{"compound": "AlN (0001) face with adsorbed fluorine (F/top-layer Al atomic ratio = 0.75)", "system": "surface Al atom (bonded to F and 3 N; 1.7 Å below the adsorbate-free surface's top heavy atom) beside intact adsorbed HBr, coverage 1.00 per nm²", "method": "r2SCAN ΔSCF on r2SCAN+rVV10 geometries", "remark": "its lab check passed, but had no case like this; the slab has an unscreened polarization field; the slab's own field lowers the top's lines by roughly 0.55 eV against the substrate's; its calibration, in a metal, may not carry over; at best metastable, as a reacted form is lower; a bond of the surface opens", "binding energy Eb of the aluminum 2p3/2 level with respect to the vacuum level of the surface without adsorbates (calibrated to one measured line) [eV]": 79.72}